{"compound": "Mg2 Ni7", "space_group": "C2/m", "system": "(001) face", "method": "PBEsol", "surface energy [J/m²]": 1.96}
{"compound": "Cl8 Sn1 Sr3", "space_group": "Pm", "method": "TASK", "computed excess of the least direct gap over the band gap in TASK [eV]": 0.12}
{"compound": "fluorite-type ScH2", "space_group": "Fm-3m", "method": "r2SCAN", "density [g/cm³]": 2.89, "energy above competing phases [meV/atom]": -33, "cohesive energy [eV/atom]": 3.65, "states at Fermi level [per eV per atom]": 0.22, "measured": "density 2.851 g/cm³ (X-ray)"}
{"compound": "Th2Al3Si", "space_group": "Pmm2", "system": "(102) surface", "method": "r2SCAN", "surface energy [J/m²]": 1.15}
{"compound": "O4 Ti2 V1", "space_group": "Fdd2", "method": "r2SCAN+U", "volume [Å³ per atom]": 10.6}
{"compound": "ordered Mg0.5Hg0.5Se", "space_group": "I-42d", "method": "r2SCAN+rVV10", "shear modulus [GPa]": 15, "Young's modulus [GPa]": 40}
{"compound": "Cl1 Te1", "space_group": "C2/m", "method": "diffusion Monte Carlo on cohesion (with LDA's fixed nodes, against r2SCAN+rVV10)", "correction by diffusion Monte Carlo to the cohesive energy [eV per atom]": -0.22}
{"compound": "Mg2 Sb2 Sr1", "space_group": "P-3m1", "method": "HSE06", "computed band gap [eV]": 1.51}